{"formula": "ZrSn2 intermetallic", "sg": "Fddd", "case": "(311)-oriented surface", "xc": "PET-MAD, on structures that it relaxed and DFT didn't", "remark": "on (311), nearest to Sn and Zr", "H2 dissociation final-state energy E_FS (adjacent fragments, ML potential energies and geometries) [eV]": -0.42}
{"formula": "strontium ruthenium oxide Sr2Ru3O8", "sg": "C2/m", "case": "(100)-oriented surface", "xc": "PET-MAD, on structures that it relaxed and DFT didn't", "remark": "on (100), next to O", "H2 dissociation final-state energy E_FS (adjacent fragments, ML potential energies and geometries) [eV]": 1.18}
{"formula": "L21 Pd2MnIn", "case": "(110)-oriented surface", "xc": "PET-MAD, on structures that it relaxed and DFT didn't", "remark": "on (110), next to Mn and Pd", "H2 dissociation final-state energy E_FS (adjacent fragments, ML potential energies and geometries) [eV]": -1.53}
{"formula": "Heusler Ni2MnSn", "sg": "Fm-3m", "case": "(110) surface", "xc": "PET-MAD, on structures that it relaxed and DFT didn't", "remark": "on (110), next to Mn and Ni", "H2 dissociation final-state energy E_FS (adjacent fragments, ML potential energies and geometries) [eV]": -1.67}
{"formula": "Mn10RhPd33I2", "sg": "Amm2", "case": "(001) surface", "xc": "PET-MAD, on structures that it relaxed and DFT didn't", "remark": "on the second side of (001), next to Mn and Pd", "H2 dissociation final-state energy E_FS (adjacent fragments, ML potential energies and geometries) [eV]": 1.02}